Simulation summary

r2SCAN meta-GGA run on Hf3SrN4 in P63/mmc, neutral missing N atom (VN) (3-fold site), calculated in a cell of 48 atoms finished: mean radial shift ⟨Δr⟩ of the defect's first neighbours (negative if inward) = 0.099 angstrom, largest displacement magnitude among host-lattice atoms = 0.100 angstrom
r2SCAN meta-GGA run on Ta2FeO6 in C2/m finished: CBM effective mass = 1.82 m₀
r2SCAN meta-GGA run on Si4C3Ge in Pmc21, neutral missing Ge atom (VGe), calculated in a cell of 32 atoms finished: theoretical max. energy gap near EF = 0.645 eV, theoretical HOMO-LUMO energy gap ΔEHL = 0.000 eV
HSE06 hybrid DFT run on ZrCa2O4 in Pbam finished: theoretical max. energy gap near EF = 5.514 eV, theoretical HOMO-LUMO energy gap ΔEHL = 5.514 eV